First-principles data

Calculations on Ru(0001) with adsorbed SiF2 with RPBE//rev-vdW-DF2 (remark: the same calculation in rev-vdW-DF2 missed its lab check) yield an E_ads (negative if bound) of -2.25 eV and an E_form (ref. HF(g), SiH4(g), H2(g)) of -3.14 eV.